First-principles data

FeCoNi3 (I4mm); r2SCAN+rVV10; formation enthalpy: -0.02 eV atom⁻¹
HfTaSnS6 (P3m1), I_S (site 3 of 6), 1 in 24; optB88-vdW (remark: doubtful: it includes the strain energy of another functional's geometry); substitution energy E_sub: 0.72 eV
ScPtNiSn (F-43m), neutral V_Sn, 32-atom cell; r2SCAN meta-GGA; mean outward NN displacement Δr around the defect: -0.079 Å; maximum host-atom displacement Δr_max: 0.102 Å
Y3Sc2AlN6 (010) (C2/m), 9.8 Å film; PET-OMat-S (machine-learned potential); surface energy σ: 1.94 J/m²
TaW6, film, in (10-10) orientation,, about 10 Å thick ({541} on the underlying cubic axes), with Nb for the outermost W; EV93; work function: 3.72 eV
Ru4GeSi3 (P4/mmm), In_Ge, 1 in 4; HISS; electronic density of states near the Fermi level (within about 0.4 eV): 0.125 states/eV per atom
Ga2Al3As3Sb2 (100) (Imm2), 8.3 Å film; MS-B86bl; valence band maximum below the vacuum level: 4.81 eV
Sr6Si2SO (C2/m); MS1; hole effective mass m_h* harmonically averaged over directions: 0.321 m_0
ZrNbCGe (11-20) (P-3m1), 4.9 Å film; r2SCAN meta-GGA; surface energy σ: 2.19 J/m²
Pd4Ni2Ge2Si (Amm2); HSEsol; electronic density of states near the Fermi level (within about 0.4 eV): 0.200 states/eV per atom
ZrTiSe2S2 (P2/m); r2SCAN+D3(BJ); mixing energy relative to ZrTiSe4 and ZrTiS4 in the P2/m structure: -5.584 meV/atom
In3GaAl2N6 (100) (C2), 5.0 Å film; HSE06 hybrid DFT; calculated minimum direct energy gap: 1.756 eV
CaZn2Bi2 (11-20) (P-3m1), 9.1 Å film; r2SCAN meta-GGA; calculated energy gap: 0.77 eV
NbIr (Pnma); DFT (PBEsol); electronic density of states near the Fermi level (within about 0.4 eV): 0.728 states/eV per atom
LaNbO4 (I4_1/a), Ga_Nb, 1 in 8; r2SCAN meta-GGA; substitution energy E_sub: 8.47 eV
SrCa3Au8Al4 (Imm2); DFT (PBEsol); formation enthalpy: -0.65 eV atom⁻¹
MnBiS2Br (100) (C2/m), 6.2 Å film; r2SCAN+rVV10 (remark: not the ground state); valence band maximum below the vacuum level: 4.37 eV
SrFeO2Cl (C2/m), (010) surface, 7.8 Å film; HSE12s (remark: not the ground state); magnetic moment: 1.00 μB/atom
chalcopyrite CdGeP2 (I-42d), Ti_Cd, 1 in 8; TM; calculated width of the largest electronic gap close to E_F: 0.469 eV; calculated energy gap between occupied and unoccupied states: 0.469 eV; vs experiment: undoped CdGeP2 (I-42d): band gap = 1.8 eV
Sc2SbSe (001) (Pnma), 6.7 Å film; DFT (PBEsol); calculated energy gap: 0.00 eV
InSbS3 (C2/m), 2D slab, 1 layer; SevenNet-l3i5+D3(BJ) (machine-learned potential); formation enthalpy: -0.42 eV atom⁻¹
LaYOs4 (F-43m), Zr_Y, 1 in 4; AM05; electronic density of states near the Fermi level (within about 0.4 eV): 1.082 states/eV per atom
CrAsSe (P2_13), neutral H_i, 24-atom cell; r2SCAN meta-GGA; cell spin magnetic moment: 23 μ_B
Ni3Ge4 (C2/m); PET-OMat-S (machine-learned potential); atomic volume: 14.8 Å3/atom